Computed values

Q: What does r2SCAN+rVV10 give for Rb8Bi2Se (Immm)?
A: The ΔE_f is -0.68 eV per atom.